rev-vdW-DF2 on r²SCAN+rVV10 geometries predicts that Cu/InSe monolayer with one upper-face Se monovacancy (one Cu atom, no substrate) (remark: the same calculation in r2SCAN+rVV10 missed its lab check) has a binding energy at the most stable site, relative to the free atom (positive = bound) of 2.53 eV, a transition-state energy relative to the isolated atom, for passage through the sheet of -1.55 eV, an energy at the global minimum site vs. adatom on the pristine sheet of -1.11 eV and a transition-state energy of through-layer migration, adatom on the pristine layer as reference of -0.13 eV.

rev-vdW-DF2 on r²SCAN+rVV10 geometries predicts that one Cu atom on free-standing monolayer 1T-HfS2 with one S vacancy in the upper face (remark: the same calculation in r2SCAN+rVV10 missed its lab check) has a binding energy at the most stable site, relative to the free atom (positive = bound) of 3.30 eV, a transition-state energy relative to the isolated atom, for passage through the sheet of -1.70 eV, an energy at the global minimum site vs. adatom on the pristine sheet of -0.76 eV and a transition-state energy of through-layer migration, adatom on the pristine layer as reference of 0.83 eV.

HSE06+rVV10 on r²SCAN+rVV10 geometries predicts that Sr adatom on free-standing 1H-MoS₂ monolayer with a MoS_3 vacancy cut from the upper face, one Mo removed with three of its S neighbours (remark: the same calculation in r2SCAN+rVV10 missed its lab check) has a binding energy at the most stable site, relative to the free atom (positive = bound) of 4.37 eV, a transition-state energy relative to the isolated atom, for passage through the sheet of -2.48 eV, an energy at the global minimum site vs. adatom on the pristine sheet of -2.73 eV and a transition-state energy of through-layer migration, adatom on the pristine layer as reference of -0.85 eV.

r²SCAN+rVV10 predicts that single Re atom on suspended single-layer 1T-PtSe₂ with one V_Se in the top face (remark: this method missed its lab check; a second code binds it more weakly; a lower state that displaces an atom of the sheet isn't counted) has a binding energy at the most stable site, relative to the free atom (positive = bound) of 5.48 eV.